Calculated properties

the reaction MoOI3* → MoI3* + O* on Si-terminated hexagonal MoSi2(10-11) was studied in optB88-vdW//rev-vdW-DF2 (remark: the same calculation in rev-vdW-DF2 missed its lab check; the surface itself rearranges; the saddle has no imaginary mode on a rigid slab), where its forward activation barrier from the adsorbed reactant equals 0.74 eV.
Within optB88-vdW//rev-vdW-DF2, CH2C(ads) → CH2(ads) + C(ads) on Ni(111) (remark: the same calculation in rev-vdW-DF2 missed its lab check) is found to have a forward activation barrier from the adsorbed reactant of 1.68 eV.
Within RPBE//rev-vdW-DF2, the reaction CHNH* → CH* + NH* on Pt(111) is found to have a forward activation barrier from the adsorbed reactant of 1.93 eV.
the dissociation of adsorbed MoO2F into adsorbed MoO2 and F on Mo(110) was studied in optB88-vdW//rev-vdW-DF2 (remark: the same calculation in rev-vdW-DF2 missed its lab check), where its forward activation barrier from the adsorbed reactant equals 0.62 eV.
the dissociation of adsorbed CH3NC(CH2)O into adsorbed CH3NC(CH)O and H on Ru(10-11) was studied in rev-vdW-DF2 (remark: this method missed its lab check), where its forward activation barrier from the adsorbed reactant equals 0.52 eV.
the reaction Rh(CH2CHCH2)(CH2CHCH)* → Rh(CH2CHCH2)* + CH2CHCH* on Si-terminated MnP-type RhSi(011) (axes b < a < c) was studied in optB88-vdW//rev-vdW-DF2 (remark: the same calculation in rev-vdW-DF2 missed its lab check; the saddle has no imaginary mode on a rigid slab; the barrier may be too low, as DFT didn't follow the whole path), where its forward activation barrier from the adsorbed reactant equals 0.43 eV.
Within optB88-vdW//rev-vdW-DF2, the loss of one H atom from adsorbed CH3 to the Al/Rh-terminated RhAl(110) surface, leaving CH2* and H* (remark: the same calculation in rev-vdW-DF2 missed its lab check) is found to have a forward activation barrier from the adsorbed reactant of 0.71 eV.
Within r²SCAN+rVV10//rev-vdW-DF2, the reaction Ti(CH3CH(CH3)O)N* → TiN* + CH3CH(CH3)O* on N/Ti-terminated TiN(100) (remark: the same calculation in rev-vdW-DF2 missed its lab check) is found to have a forward activation barrier from the adsorbed reactant of 1.75 eV.